First-principles data

crystal & symmetry & theory & result \\
\hline
Sn$_{6}$TeSe$_{2}$S$_{3}$ & #12 & r2SCAN+rVV10 & nearest neighbours (Sn–S) 2.67 Å; nearest neighbours (Sn–Se) 2.77 Å; nearest neighbours (Sn–Te) 3.13 Å \\
erbium scandium sulfide (ErScS$_{3}$) & #62 & r2SCAN & nearest neighbours (Sc–S) 2.52 Å; nearest neighbours (Er–S) 2.70 Å \\
PbCd$_{2}$Ni$_{6}$Te$_{3}$O$_{18}$ & #176 & r2SCAN+U & nearest neighbours (Te–O) 1.91 Å; nearest neighbours (Ni–O) 2.03 Å; nearest neighbours (Cd–O) 2.23 Å; nearest neighbours (Pb–O) 2.66 Å \\
K2NaRhH6 & P-3m1 & r2SCAN & nearest neighbours (Rh–H) 1.67 Å; nearest neighbours (Na–H) 2.30 Å; nearest neighbours (K–H) 2.71 Å \\
Rh$_{2}$Pd$_{3}$Pt$_{2}$ intermetallic & #2 & r2SCAN & nearest neighbours (Rh–Pt) 2.72 Å; nearest neighbours (Rh–Pd) 2.73 Å; nearest neighbours (Pd–Pt) 2.74 Å \\
cesium beryllium vanadium selenide (CsBeVSe$_{3}$) & #63 & r2SCAN+rVV10 & nearest neighbours (Be–Se) 2.23 Å; nearest neighbours (V–Se) 2.58 Å; nearest neighbours (Cs–Se) 3.55 Å \\
Fe$_{5}$Co intermetallic & #65 & r2SCAN & nearest neighbours (Fe–Co) 2.44 Å; nearest neighbours (Fe–Fe) 2.47 Å \\
BaMnGe2S6 & C2/c & r2SCAN & nearest neighbours (Ge–S) 2.18 Å; nearest neighbours (Mn–S) 2.55 Å; nearest neighbours (Ba–S) 3.16 Å \\